First-principles data

With DD-r2SCAN, we obtain for Sc on Al's site in alpha-Al2O3 (R-3c) (in its lowest form at each charge) (remark: not checked against measurements) a P_min (q = 0), lowest principal value of the elastic dipole tensor Pij (P > 0 for expansion) of 11.4 eV, an intermediate principal elastic dipole component, charge 0 (sign convention: positive = expansive) of 14.7 eV and a largest principal value of the elastic dipole tensor in charge state 0 (positive for lattice expansion) of 14.7 eV.
Calculations on a missing oxygen atom paired with lanthanum at the hafnium position in baddeleyite-type hafnium oxide (most stable geometry for each charge state) with r2SCAN (remark: the supercell may bias an open shell's anisotropy; not checked against measurements) yield a P_min (q = 0), lowest principal value of the elastic dipole tensor Pij (P > 0 for expansion) of 3.7 eV, an intermediate principal elastic dipole component, charge 0 (sign convention: positive = expansive) of 12.5 eV and a largest principal value of the elastic dipole tensor in charge state 0 (positive for lattice expansion) of 17.2 eV.
Calculations on zirconium at the gallium position paired with lithium at the gallium position in β-gallium oxide (most stable geometry for each charge state) with DD-r2SCAN (remark: not checked against measurements) yield a lowest of the three principal elastic dipole components, charge -1, Fermi level pinned to the VBM (positive = lattice dilation) of 12.7 eV, a middle eigenvalue of the elastic dipole tensor, charge state -1, EF at the valence band maximum (positive for lattice expansion) of 13.2 eV and a P_max(q = -1, EF = E_VBM), largest eigenvalue of the elastic dipole tensor (positive = expansion) of 14.7 eV.
With HSE06, we obtain for manganese at the gallium position paired with boron at the gallium position in wurtzite gallium nitride (most stable geometry for each charge state) (remark: not checked against measurements) a lowest of the three principal elastic dipole components, charge -1, Fermi level pinned to the VBM (positive = lattice dilation) of -13.5 eV, a middle eigenvalue of the elastic dipole tensor, charge state -1, EF at the valence band maximum (positive for lattice expansion) of -10.7 eV and a P_max(q = -1, EF = E_VBM), largest eigenvalue of the elastic dipole tensor (positive = expansion) of -10.2 eV.
With DD-r2SCAN, we obtain for boron at the beryllium position paired with boron at the beryllium position in wurtzite beryllium oxide (most stable geometry for each charge state) (remark: the pair may not be bound; not checked against measurements) a lowest of the three principal elastic dipole components, charge +2, Fermi level pinned to the VBM (positive = lattice dilation) of -9.5 eV, a middle eigenvalue of the elastic dipole tensor, charge state +2, EF at the valence band maximum (positive for lattice expansion) of -9.3 eV and a P_max(q = +2, EF = E_VBM), largest eigenvalue of the elastic dipole tensor (positive = expansion) of 2.5 eV.
With HSE06, we obtain for silicon at the germanium position paired with gallium at the germanium position in rutile germanium dioxide (P42/mnm) (most stable geometry for each charge state) (remark: not checked against measurements) a lowest of the three principal elastic dipole components, charge -1, Fermi level pinned to the VBM (positive = lattice dilation) of -4.5 eV, a middle eigenvalue of the elastic dipole tensor, charge state -1, EF at the valence band maximum (positive for lattice expansion) of -3.8 eV and a P_max(q = -1, EF = E_VBM), largest eigenvalue of the elastic dipole tensor (positive = expansion) of 0.1 eV.
Calculations on oxygen at the nitrogen position paired with beryllium at the aluminum position in 2H-aluminum nitride (most stable geometry for each charge state) with HSE06 (remark: not checked against measurements) yield a P_min (q = 0), lowest principal value of the elastic dipole tensor Pij (P > 0 for expansion) of -7.6 eV, an intermediate principal elastic dipole component, charge 0 (sign convention: positive = expansive) of -7.4 eV and a largest principal value of the elastic dipole tensor in charge state 0 (positive for lattice expansion) of -0.8 eV.
With r2SCAN, we obtain for a missing fluorine atom paired with sodium at the calcium position in alpha-calcium fluoride (most stable geometry for each charge state) (remark: not checked against measurements) a P_min (q = 0), lowest principal value of the elastic dipole tensor Pij (P > 0 for expansion) of -0.8 eV, an intermediate principal elastic dipole component, charge 0 (sign convention: positive = expansive) of -0.2 eV and a largest principal value of the elastic dipole tensor in charge state 0 (positive for lattice expansion) of -0.2 eV.
With HSE06, we obtain for a missing oxygen atom paired with carbon at the oxygen position in hafnium silicate (I41/amd) (in the most stable geometry along its diffusion pathway) (remark: a rival form or path lies close; not checked against measurements) a lowest of the three principal elastic dipole components, charge -2, Fermi level pinned to the VBM (positive = lattice dilation) of 5.9 eV, a middle eigenvalue of the elastic dipole tensor, charge state -2, EF at the valence band maximum (positive for lattice expansion) of 7.9 eV and a P_max(q = -2, EF = E_VBM), largest eigenvalue of the elastic dipole tensor (positive = expansion) of 9.4 eV.
With PBEsol, we obtain for Ag on Ta's site next to a vacancy of Ta in Ta (Im-3m) (in the lowest form on its migration path) (remark: this method missed its lab check) a minimum principal component of the elastic dipole tensor (positive = expansive) of -12.0 eV, an intermediate eigenvalue of the elastic dipole tensor (positive for lattice expansion) of -12.0 eV and a maximum eigenvalue of the elastic dipole tensor Pij (positive = expansive) of -10.7 eV.
Calculations on nitrogen at the oxygen position paired with aluminum at the yttrium position in C-type yttrium oxide (most stable geometry for each charge state) with HSE06 (remark: the supercell may bias an open shell's anisotropy; not checked against measurements) yield a lowest of the three principal elastic dipole components, charge +2, Fermi level pinned to the VBM (positive = lattice dilation) of -10.6 eV, a middle eigenvalue of the elastic dipole tensor, charge state +2, EF at the valence band maximum (positive for lattice expansion) of -2.5 eV and a P_max(q = +2, EF = E_VBM), largest eigenvalue of the elastic dipole tensor (positive = expansion) of 3.8 eV.
Calculations on palladium at the gallium position in CuAu-I ordered InGaAs2 (alloy with ordered site occupancies, energetically preferred defect structure taken separately for each charge) with DD-r2SCAN (remark: the spin is unsure; not checked against measurements) yield a lowest of the three principal elastic dipole components, charge +1, Fermi level pinned to the VBM (positive = lattice dilation) of -5.9 eV, a middle eigenvalue of the elastic dipole tensor, charge state +1, EF at the valence band maximum (positive for lattice expansion) of -4.9 eV and a P_max(q = +1, EF = E_VBM), largest eigenvalue of the elastic dipole tensor (positive = expansion) of 8.3 eV.
With DD-r2SCAN, we obtain for nitrogen at the oxygen position paired with hafnium at the silicon position in alpha-quartz silica (most stable geometry for each charge state) (remark: the pair may not be bound; the supercell may bias an open shell's anisotropy; not checked against measurements) a P_min (q = 0), lowest principal value of the elastic dipole tensor Pij (P > 0 for expansion) of 0.4 eV, an intermediate principal elastic dipole component, charge 0 (sign convention: positive = expansive) of 4.9 eV and a largest principal value of the elastic dipole tensor in charge state 0 (positive for lattice expansion) of 11.8 eV.
With HSE06, we obtain for interstitial platinum in rock-salt magnesium oxide (in the most stable geometry along its diffusion pathway) (remark: not checked against measurements) a P_min (q = 0), lowest principal value of the elastic dipole tensor Pij (P > 0 for expansion) of 29.5 eV, an intermediate principal elastic dipole component, charge 0 (sign convention: positive = expansive) of 36.0 eV and a largest principal value of the elastic dipole tensor in charge state 0 (positive for lattice expansion) of 47.6 eV.
With HSE06, we obtain for antisite silicon on the nitrogen sublattice paired with magnesium at the silicon position in beta-silicon nitride (P63/m) (most stable geometry for each charge state) (remark: the supercell may bias an open shell's anisotropy; not checked against measurements) a P_min (q = 0), lowest principal value of the elastic dipole tensor Pij (P > 0 for expansion) of -2.2 eV, an intermediate principal elastic dipole component, charge 0 (sign convention: positive = expansive) of 11.8 eV and a largest principal value of the elastic dipole tensor in charge state 0 (positive for lattice expansion) of 21.7 eV.
Calculations on vanadium at the silicon position paired with gallium at the silicon position in 4H-silicon carbide (P63mc) (most stable geometry for each charge state) with DD-r2SCAN (remark: not checked against measurements) yield a lowest of the three principal elastic dipole components, charge -1, Fermi level pinned to the VBM (positive = lattice dilation) of 9.9 eV, a middle eigenvalue of the elastic dipole tensor, charge state -1, EF at the valence band maximum (positive for lattice expansion) of 11.6 eV and a P_max(q = -1, EF = E_VBM), largest eigenvalue of the elastic dipole tensor (positive = expansion) of 14.9 eV.
Calculations on interstitial lithium paired with copper at the gallium position in cubic gallium arsenide (most stable geometry for each charge state) with HSE06 yield a lowest of the three principal elastic dipole components, charge -1, Fermi level pinned to the VBM (positive = lattice dilation) of 0.6 eV, a middle eigenvalue of the elastic dipole tensor, charge state -1, EF at the valence band maximum (positive for lattice expansion) of 0.6 eV and a P_max(q = -1, EF = E_VBM), largest eigenvalue of the elastic dipole tensor (positive = expansion) of 0.9 eV.
Calculations on Ge on Zr's site next to Y on Zr's site in monoclinic ZrO2 (P21/c) (in its lowest form at each charge) with DD-r2SCAN (remark: the pair may not be bound; not checked against measurements) yield a lowest of the three principal elastic dipole components, charge -3, Fermi level pinned to the VBM (positive = lattice dilation) of 16.3 eV, a middle eigenvalue of the elastic dipole tensor, charge state -3, EF at the valence band maximum (positive for lattice expansion) of 18.8 eV and a P_max(q = -3, EF = E_VBM), largest eigenvalue of the elastic dipole tensor (positive = expansion) of 32.1 eV.
With HSE06, we obtain for interstitial lithium paired with gold at a substitutional site in diamond cubic silicon (most stable geometry for each charge state) a lowest of the three principal elastic dipole components, charge -1, Fermi level pinned to the VBM (positive = lattice dilation) of -0.3 eV, a middle eigenvalue of the elastic dipole tensor, charge state -1, EF at the valence band maximum (positive for lattice expansion) of 7.4 eV and a P_max(q = -1, EF = E_VBM), largest eigenvalue of the elastic dipole tensor (positive = expansion) of 8.8 eV.
Calculations on a missing indium atom paired with tin at the indium position in zinc-blende indium phosphide (F-43m) (most stable geometry for each charge state) with r2SCAN yield a lowest of the three principal elastic dipole components, charge -1, Fermi level pinned to the VBM (positive = lattice dilation) of -10.3 eV, a middle eigenvalue of the elastic dipole tensor, charge state -1, EF at the valence band maximum (positive for lattice expansion) of -6.5 eV and a P_max(q = -1, EF = E_VBM), largest eigenvalue of the elastic dipole tensor (positive = expansion) of -5.7 eV.
Calculations on C on O's site next to W on Hf's site in HfZrO4 (Pc) (an ordered alloy, in its lowest form at each charge) with HSE06 (remark: the supercell may bias an open shell's anisotropy; not checked against measurements) yield a lowest of the three principal elastic dipole components, charge -1, Fermi level pinned to the VBM (positive = lattice dilation) of 0.4 eV, a middle eigenvalue of the elastic dipole tensor, charge state -1, EF at the valence band maximum (positive for lattice expansion) of 5.8 eV and a P_max(q = -1, EF = E_VBM), largest eigenvalue of the elastic dipole tensor (positive = expansion) of 9.9 eV.
With DD-r2SCAN, we obtain for cobalt at the tin position in rutile tin dioxide (most stable geometry for each charge state) (remark: the supercell may bias an open shell's anisotropy; not checked against measurements) a P_min (q = 0), lowest principal value of the elastic dipole tensor Pij (P > 0 for expansion) of -16.8 eV, an intermediate principal elastic dipole component, charge 0 (sign convention: positive = expansive) of -15.0 eV and a largest principal value of the elastic dipole tensor in charge state 0 (positive for lattice expansion) of -12.4 eV.